Computed values

Au (space group Fm-3m), Zn migration by the vacancy mechanism, path: the lowest for long-range travel, on Au's site, paired with a vacancy of Au / r²SCAN / migration barrier: 0.38 eV
diffusion of the pair of substitutional Sb and a vacancy on Si sites along the (112)[1-10] symmetric tilt grain boundary in C11b WSi2 / r²SCAN (remark: not checked against measurements) / migration barrier (along [1-10]): 3.24 eV / migration barrier (along [11-1]): 4.41 eV / migration barrier in the easiest direction minus the bulk's: 2.18 eV / migration barrier in the easiest direction minus the bulk's, plus the segregation energy: -0.99 eV
diffusion of the interstitial C along the coincidence interface of tetragonal MoSi2(110) with Si-terminated 3C-SiC(111), 4:9 supercell match, relative rotation 0.1°, with the strain (-2% and -2.3%) applied to SiC / RPBE (remark: the same calculation in r2SCAN missed its lab check; an idealized interface) / migration barrier (along [-111]): 2.24 eV / migration barrier (in the plane, perpendicular to [-111]): 2.57 eV / migration barrier in the easiest direction minus the bulk's: 1.88 eV / migration barrier in the easiest direction minus the bulk's, plus the segregation energy: -2.26 eV
W (space group Pm-3n), Ga migration by the vacancy mechanism, on W's site, paired with a vacancy of W / optB86b-vdW on r²SCAN geometries (remark: not checked against measurements) / migration barrier (in all three dimensions): 2.78 eV / top of the highest hop in which the guest moves (above the lowest guest-vacancy pair): 1.86 eV / solute-vacancy binding energy (positive if they attract): 0.27 eV
MoP (space group No. 187), vacancy-mediated migration of Cd, occupying the Mo lattice site, associated with a missing Mo atom / optB86b-vdW on r²SCAN geometries (remark: not checked against measurements; a structure wasn't relaxed in its final electronic state; a saddle isn't fully relaxed; activation energies built on it missed their lab check) / migration barrier (within the (001) plane): 3.93 eV / upper bound on the migration barrier (in all three dimensions): 5.59 eV / top of the highest hop in which the guest moves (above the lowest guest-vacancy pair): 0.56 eV
CNb (space group No. 225), Zn interstitial migration / RPBE on r²SCAN geometries (remark: not checked against measurements; the ideal crystal is unstable in this method) / migration barrier (in all three dimensions): 2.07 eV / solution energy at the highest saddle (against bulk Zn): 9.16 eV
B2Nb (space group No. 191), vacancy-mediated migration of Hf, occupying the Nb lattice site, associated with a missing Nb atom / r²SCAN (remark: not checked against measurements; the ideal crystal is unstable in this method; activation energies built on it missed their lab check) / migration barrier (within the (001) plane): 6.28 eV / upper bound on the migration barrier (in all three dimensions): 9.36 eV / top of the highest hop in which the guest moves (above the lowest guest-vacancy pair): 6.28 eV
N3Ta4 (space group No. 139), Si interstitial migration, rock-salt (B1) derivative with ordered vacancies / PBEsol on r²SCAN geometries (remark: not checked against measurements; a lower path may be missing) / migration barrier (within the (001) plane): 4.61 eV / upper bound on the migration barrier (in all three dimensions): 5.94 eV / solution energy at the highest saddle (against bulk Si): 8.26 eV
AlIr (space group No. 221), vacancy-mediated migration of W, occupying the Ir lattice site, associated with a missing Ir atom / r²SCAN (remark: not checked against measurements; the ideal crystal is unstable in this method; a structure wasn't relaxed in its final electronic state; an upper bound; activation energies built on it missed their lab check) / migration barrier (in all three dimensions): 5.01 eV / top of the highest hop in which the guest moves (above the lowest guest-vacancy pair): 4.30 eV
B2Ta (space group No. 191), vacancy-mediated migration of Bi, occupying the Ta lattice site, associated with a missing Ta atom / PBEsol on r²SCAN geometries (remark: not checked against measurements; activation energies built on it missed their lab check) / migration barrier (within the (001) plane): 6.16 eV / upper bound on the migration barrier (in all three dimensions): 7.90 eV / top of the highest hop in which the guest moves (above the lowest guest-vacancy pair): 2.35 eV
diffusion of the pair of substitutional Ta and a vacancy on Al sites in bulk θ-CuAl2 / r²SCAN (remark: not checked against measurements) / migration barrier: 1.65 eV
ZrC (space group Fm-3m), Bi migration by the vacancy mechanism, on Zr's site, paired with a vacancy of Zr / r²SCAN (remark: not checked against measurements; an upper bound; a lower path may be missing; activation energies built on it missed their lab check) / migration barrier (in all three dimensions): 5.83 eV / top of the highest hop in which the guest moves (above the lowest guest-vacancy pair): 4.20 eV